First-principles data

cubic gallium phosphide, Ga vacancy (V_Ga), M_tot = 2 μ_B at q = -1, M_tot = 1 μ_B at q = -2 by r2SCAN meta-GGA (remark: the carrier changes its orbital on the way; such barriers missed their lab check, and real ones can be far lower) => Marcus barrier for electron capture in charge state -1 1.89 eV, hole capture barrier from Marcus theory (initial charge state -2) 0.42 eV